Computed values

Within transition-state theory on r2SCAN+rVV10, the reaction hexyne → C6H9* + H* (by C-H scission, on the surface's metal atoms; hexyne = 3-hexyne) on bare cubic-phase TaN(100) with a distortion (1.54 nm² cell, gas at 10 Pa) (remark: this method missed its lab check on sticking probabilities; a structure isn't fully relaxed; the ideal slab's distortion is peculiar to this cell) is found to have an activation energy of the reaction from the adsorbed state, from the local Arrhenius slope at 250 °C of 0.97 eV, a log10 of the prefactor of the reaction from the adsorbed state in s⁻¹ at 250 °C of 11.9, a log10 of the rate constant from the adsorbed state in s⁻¹ at 250 °C of 2.5, a base-10 logarithm of the reverse rate coefficient in s⁻¹ at 250 °C of -2.5 and a log10 of the reactive sticking coefficient at 250 °C of 0.0.
Within transition-state theory on r2SCAN+rVV10, the reaction Ru(tmm)(CO)3 → Ru(tmm)(CO)2* + CO (Ru(tmm)(CO)3 = tricarbonyl(trimethylenemethane)ruthenium) at a full inhibitor layer of (dimethylamino)trimethylsilane (bound by SiMe3(NMe2) → SiC4H12N* + CH3*; 0.9 per nm²) on clean amorphous Al2O3 (1.11 nm² cell, gas at 10 Pa) (remark: not checked against measurements; an unconfirmed saddle; one patch of a glass that a learned potential made; with estimated vibrations) is found to have an activation energy of the reaction from the adsorbed state, from the local Arrhenius slope at 250 °C of 1.62 eV, a log10 of the prefactor of the reaction from the adsorbed state in s⁻¹ at 250 °C of 12.9, a log10 of the rate constant from the adsorbed state in s⁻¹ at 250 °C of -2.7, a base-10 logarithm of the reverse rate coefficient in s⁻¹ at 250 °C of 9.7 and a log10 of the reactive sticking coefficient at 250 °C of -12.8.
The reaction [C4H9S]* + HfCl4 → Cl* + [C4H9S]HfCl3 at a full inhibitor layer of butanethiol (bound by BuSH → C4H9S* + ½ H2; 5.6 per nm²) on Cu (110), bare (1.08 nm² cell, gas at 10 Pa) was studied in transition-state theory on rev-vdW-DF2//r2SCAN+rVV10 (remark: not checked against measurements; from a constrained structure, not a true saddle; the top may be a constrained point on the way into the layer; with estimated vibrations), where its activation energy of the reaction from the adsorbed state, from the local Arrhenius slope at 250 °C equals 1.91 eV, its log10 of the rate constant from the adsorbed state in s⁻¹ at 250 °C equals -6.3 and its log10 of the reactive sticking coefficient at 250 °C equals -21.1.
The reaction [C2H4S2]H* + Hf(NMe2)4 → [C2H4S2]Hf(NMe2)3* + HNMe2 (Hf(NMe2)4 = tetrakis(dimethylamido)hafnium) at a full inhibitor layer of 1,2-ethanedithiol (bound by ethanedithiol + OH* → C2H5S2* + H2O; 3.3 per nm²) on a-HfO2 with a surface OH coverage of 6.7 per nm² (1.19 nm² cell, gas at 10 Pa) was studied in transition-state theory on r2SCAN+rVV10 (remark: not checked against measurements; one patch of a glass that a learned potential made; with estimated vibrations), where its activation energy of the reaction from the adsorbed state, from the local Arrhenius slope at 250 °C equals 0.26 eV, its log10 of the prefactor of the reaction from the adsorbed state in s⁻¹ at 250 °C equals 13.1, its log10 of the rate constant from the adsorbed state in s⁻¹ at 250 °C equals 10.6, its base-10 logarithm of the reverse rate coefficient in s⁻¹ at 250 °C equals 7.9 and its log10 of the reactive sticking coefficient at 250 °C equals -2.2.
Within transition-state theory on r2SCAN+rVV10, the reaction ZrCp(NMe2)3 → Zr(C5H5)(NMe2)2* + NMe2* (ZrCp(NMe2)3 = (cyclopentadienyl)tris(dimethylamido)zirconium) at a full inhibitor layer of butanethiol (bound by BuSH → C4H9S* + ½ H2; 5.6 per nm²) on TiN(100) (clean surface) (1.78 nm² cell, gas at 10 Pa) (remark: not checked against measurements; a surface atom is drawn up, over an unknown barrier; from a constrained structure, not a true saddle; its electronic state is in doubt; the inhibitors move aside, over an unknown barrier; the reference layer relaxed to a lower form; with estimated vibrations) is found to have an activation energy of the reaction from the adsorbed state, from the local Arrhenius slope at 250 °C of 5.86 eV, a log10 of the prefactor of the reaction from the adsorbed state in s⁻¹ at 250 °C of 8.1, a log10 of the rate constant from the adsorbed state in s⁻¹ at 250 °C of -48.4 and a log10 of the reactive sticking coefficient at 250 °C of -63.2.
The reaction [C4H12O3Si]* + Mo(CO)6 → [C4H12O3Si]Mo(CO)5* + CO at a full inhibitor layer of butyltrihydroxysilane (bound by Si(nBu)(OH)3 → SiC4H11O3* + ½ H2; 5.2 per nm²) on bare Mo(110) (1.54 nm² cell, gas at 10 Pa) was studied in transition-state theory on r2SCAN+rVV10 (remark: not checked against measurements; from a constrained structure, not a true saddle; the reference layer relaxed to a lower form; with estimated vibrations), where its activation energy of the reaction from the adsorbed state, from the local Arrhenius slope at 250 °C equals 4.73 eV, its log10 of the prefactor of the reaction from the adsorbed state in s⁻¹ at 250 °C equals 9.0, its log10 of the rate constant from the adsorbed state in s⁻¹ at 250 °C equals -36.6 and its log10 of the reactive sticking coefficient at 250 °C equals -50.3.
The reaction O-H* + MoOCl4 → O-MoOCl3* + HCl on a-InGaZnO4 with a surface OH coverage of 6.9 per nm² (1.16 nm² cell, gas at 10 Pa) was studied in transition-state theory on optB88-vdW//r2SCAN+rVV10 (remark: r2SCAN+rVV10 missed its lab check on sticking probabilities; a higher saddle may lie on the way; an unconfirmed saddle; from a constrained structure, not a true saddle; includes a rearrangement of the surface; one patch of a glass that a learned potential made; the adsorbed molecule has a nearly broken bond; the slab has a lower form; with estimated vibrations), where its activation energy of the reaction from the adsorbed state, from the local Arrhenius slope at 250 °C equals 1.56 eV and its log10 of the rate constant from the adsorbed state in s⁻¹ at 250 °C equals -1.4.
The reaction Ge-H* + Ru(tmm)(CO)3 → Ge-Ru(CO)3(tmm·H)* (Ru(tmm)(CO)3 = tricarbonyl(trimethylenemethane)ruthenium) on Si0.5Ge0.5(100) with OH on each dimer's Si and H on its Ge, on alternate sides of the row (1.22 nm² cell, gas at 10 Pa) was studied in transition-state theory on r2SCAN+rVV10 (remark: this method missed its lab check on sticking probabilities; one random arrangement of the alloy), where its activation energy of the reaction from the adsorbed state, from the local Arrhenius slope at 250 °C equals 1.67 eV, its log10 of the prefactor of the reaction from the adsorbed state in s⁻¹ at 250 °C equals 12.8, its log10 of the rate constant from the adsorbed state in s⁻¹ at 250 °C equals -3.3, its base-10 logarithm of the reverse rate coefficient in s⁻¹ at 250 °C equals -5.5 and its log10 of the reactive sticking coefficient at 250 °C equals -15.9.